First-principles data

Al2AsSb (space group No. 166), (010) surface, 9.5 Å thick film; DFT (PBEsol); mean nearest-neighbor separation 2.606 angstrom; distance between the top and bottom atomic planes of the slab 7.824 angstrom; minimum interatomic distance 2.519 angstrom
HgZn3SeTe3 (space group No. 38), indium atom occupying a zinc lattice site (InZn) (next to 1 Se and 3 Te), 1 out of 12; r2SCAN meta-GGA; lattice constant a 4.352 angstrom; cell length b 8.749 angstrom; c 12.34 angstrom; ⟨d_NN⟩ (dopant site, 4-fold coordination) 2.829 angstrom; lattice volume change on a per-atom basis 2.230 %